an isolated pair of neutral Mg and Al atoms, lowest electronic state found, spin-unrestricted
functional: scalar-relativistic r²SCAN
2M_S at R = 0.35 Å: 1
2M_S at R = 0.4 Å: 1
2M_S at R = 0.45 Å: 1
2M_S at R = 0.5 Å: 1
2M_S at R = 0.6 Å: 1
2M_S at R = 0.7 Å: 3

defect complex of an oxygen vacancy and an added fluorine atom near the a-SiO$_{2}$/a-InGaZnO$_{4}$ heterointerface (model 2), z = 3.2 Å into amorphous InGaZnO$_{4}$, with z = 0 at interface 1
functional: hybrid DFT (HSE06)
remark: one site in one model
net spin magnetic moment in charge state +1: 0.00 Bohr magnetons
minimum bond length at the F atom (F–Ga bond), charge state +1: 1.847 Å
intrinsic atomic orbital (IAO) partial charge of F in charge state +1: -0.55 e

monoclinic HfO2(001) between Ti3AlC(001) electrodes, Al atom (bonded to 1 O at 1.88 Å, 1 N at 2.00 Å and 3 Ti at 2.81 to 2.98 Å; bonded to the added N; in the electrode's outer plane) at interstitial N (0.4 Å outside the electrode's outer plane) in a stack
functional: r²SCAN ΔSCF
remark: atoms' shifts narrowly missed their lab check; one small model of the interface; the stack's own moments are left out; the frozen core made Al's shifts 12% off in test molecules
ΔE$_{B}$(Al 2p) relative to the electrode-interior average without the defect: 1.26 eV

silicon-rich hydrogenated amorphous silicon nitride (SiN:H) with 13% H
functional: DD-PBE0 on r²SCAN+rVV10 cells
remark: the glass is a bond-switching model
calculated tail-to-tail band gap: 4.03 eV

silicon, substitutional Se impurity, ground-state configuration in each charge state
functional: hybrid DFT (HSE06)
trace of the relaxation volume tensor for q = +1, E$_{F}$ at the VBM: 5.2 Å^3
relaxation volume in charge state +1 with the Fermi level at the conduction band minimum: 2.3 Å^3
dΔE_f/dε for (001) in-plane biaxial strain (positive in tension), q = +1, ε$_{F}$ = 0 at the VBM: -40 meV/%
∂E$_{form}$/∂ε for [110] uniaxial loading with free lateral relaxation, tensile strain positive, charge +1, Fermi energy at the VBM: -19 meV/%

isolated neutral Hf–Pt diatomic system, collision: head-on, energy: CM frame, electronic state: lowest found
functional: scalar-relativistic r²SCAN
remark: not checked against measurements; lacks spin-orbit coupling, which matters here
minimum internuclear distance at a collision energy of 1 eV: 1.746 Å
minimum internuclear distance at a collision energy of 3 eV: 1.702 Å
minimum internuclear distance at a collision energy of 10 eV: 1.596 Å
minimum internuclear distance at a collision energy of 30 eV: 1.434 Å
minimum internuclear distance at a collision energy of 100 eV: 1.206 Å

beta-silicon nitride, H interstitial paired with a H interstitial, ground-state configuration in each charge state
functional: DD-r²SCAN
remark: the pair may not be bound; not checked against measurements
(0/-2) defect level above the top of the valence band: 5.75 eV
pressure coefficient of ε(0/-2) − E$_{V}$: 21 meV/GPa
pressure derivative of the (0/-2) level depth below the conduction-band minimum: -7 meV/GPa

GaF3(01-12) with one added GaF3 unit, reaction Ga* + 3 F* + 3 Hacac(g) → Ga(acac)3(g) + 3 HF(g) at the added Ga atom (originally bonded to 6 F), 2.01 nm² cell
functional: HSE06-D3(BJ)//r²SCAN+rVV10
remark: r2SCAN+rVV10 missed its lab check on which materials etch
overall reaction energy per atom removed: 1.33 eV

CO overlayer on Mo(321), simulation cell of 1.11 nm² in the surface plane
functional: r²SCAN+rVV10//rev-vdW-DF2
remark: the surface itself rearranges; at best metastable in rev-vdW-DF2; a forced packing, past saturation; may be far too high, as forms that rebuild the surface were set aside
integral adsorption energy per adsorbate at 19.8 nm⁻² (negative if bound): -1.12 eV

amorphous mixed oxide of indium, gallium and zinc in the atomic proportions 1:1:4, O atom (bonded to 1 In and 3 Zn; 3.73 Å from the defect) at interstitial H (charge +1; as a hydroxyl; nearest metals In at 2.5 Å, Zn at 2.5 Å, Zn at 2.5 Å, Zn at 2.7 Å and In at 2.8 Å)
functional: LAK on r²SCAN geometries
remark: such values missed their lab check; a learned potential made the glass; includes a lasting rearrangement of the glass
¹⁷O QCC (C_Q): 2.71 MHz

gaseous Mo(iPrCp)2H2⁺, doublet, cation of: dihydridobis(isopropylcyclopentadienyl)molybdenum
functional: ωB97X-D3(BJ)
shortest center-to-ligand Mo-C distance: 2.290 Å
longest center-to-ligand Mo–C distance: 2.317 Å
shortest center-to-ligand Mo-H distance: 1.648 Å
longest center-to-ligand Mo–H distance: 1.660 Å
hydrogen–molybdenum–hydrogen angle: 64 degrees
smallest H-Mo-iPrCp angle: 101 degrees

bare Ru(0001) surface, F atom (in F3W; bonded to W, and to Ru of the surface; one of 2 alike) of the adsorbed product of the step WF4* → WF3* + F* (earlier: WF6 dissociates at its bond to F, then the fragment gives F to the face), at a coverage of 0.99/nm²
functional: PBEsol ΔSCF on r²SCAN+rVV10 geometries
remark: not checked against measurements; the product may have lower forms
BE(F 1s) + Φ(adsorbate-free surface) − BE(F 1s, F bonded to W in WF$_{6}$ gas): -3.96 eV

tetragonal (P42/nmc) Hf0.5Zr0.5O2 with N on 1.56% of the anion sites and F on 1.56% of the anion sites, σ = 0, single SQS configuration, Hf$_{16}$Zr$_{16}$O$_{62}$NF
functional: DFT (r2SCAN)
remark: not checked against measurements; the tetragonal cell is distorted, and is tetragonal only on average
shortest lattice parameter of the pseudocubic cell: 5.087 Å
b$_{pc}$ (a$_{pc}$ ≤ b$_{pc}$ ≤ c$_{pc}$): 5.103 Å
longest pseudocubic lattice parameter: 5.230 Å

rupture of the silicon–silicon bond in a Si(SiH$_{3}$)$_{2}$(OH)-SiH$_{3}$ cluster representing silicon by two molecules of HF in aqueous medium, with 3 extra water molecules treated explicitly, 1 mol L⁻¹ preassembled etchant, via an associative pathway
functional: r²SCAN-D4/SMD//B3LYP-D4
remark: this method missed its lab check; in ωB97M-V/SMD it lies below a neighboring minimum, so is no barrier from that side
Gibbs free energy of TS3 (2 H transfers) relative to the separated reactants at 25 °C: 76.9 kJ mol⁻¹

cobalt disilicide [Fm-3m], freestanding (111) thin film (t = 3.99 nm), 39 atomic planes, Si termination top and bottom, bulk-truncated d$_{12}$(Si–Co) = 0.77 Å, 300 K, I ∥ [1-21]
functional: PBEsol on rescaled r²SCAN geometries
remark: not checked against measurements
ballistic Landauer conductance per unit width at μ − E$_{F}$ = -0.2 eV: 41.6 G₀/nm
ballistic Landauer conductance per unit width at μ − E$_{F}$ = -0.1 eV: 39.6 G₀/nm
ballistic Landauer conductance per unit width at μ − E$_{F}$ = +0.1 eV: 36.8 G₀/nm
ballistic Landauer conductance per unit width at μ − E$_{F}$ = +0.2 eV: 34.3 G₀/nm

nitrogen incorporated in place of oxygen in a low-density amorphous InGaZnO$_{4}$ network (mass density 4.75 g/cm³), O site, first coordination shell in the undefected structure: 2 Ga (1.86, 1.89 Å) + 1 In (2.23 Å)
functional: hybrid DFT (HSE06)
remark: a learned potential made the glass; not checked against measurements, and a related check on crystals missed; a single hole may be bound too weakly; one site in one model; includes a lasting rearrangement of the glass
(+1/0) defect level below the bottom of the conduction band: 0.66 eV
(+1/0) defect level above the top of the valence band: 2.04 eV